Computed values

With r2SCAN meta-GGA, we obtain for P substituting for Si at the coincidence interface of tetragonal WSi2(110) with N-terminated TiN(111) (substituting on the most compressed Si site, one solute atom per 0.71 nm², matched at 4:9 surface cells, rotated by 0.2°, TiN strained by 1.2% and 0.4%) (remark: not checked against measurements; an idealized interface, with no sites tried inside the TiN) an energy change on moving the solute from a substitutional site in bulk WSi₂ to the segregation site of 0.90 eV.
With r2SCAN meta-GGA, we obtain for substitutional Ta on the Si sublattice at the (211) twin boundary in C11b WSi₂ (replacing the least crowded silicon atom, one solute atom for every 0.85 nm²) (remark: not checked against measurements) an energy change on moving the solute from a substitutional site in bulk WSi₂ to the segregation site of -3.10 eV.